DFT results

At the GGA-PBEsol level, Cd2Zn2S3Se (Cmm2) (+3.6% uniaxial strain along [010]) (remark: without LO-TO splitting) shows a highest optical phonon frequency at Γ of 289 1/cm.
At the Stillinger-Weber (force field) level, CdZn4S3Te2 (R3m, #160) ((11-20) biaxial strain, ε = -0.75%) (remark: without LO-TO splitting) shows a highest optical phonon frequency at Γ of 444 1/cm.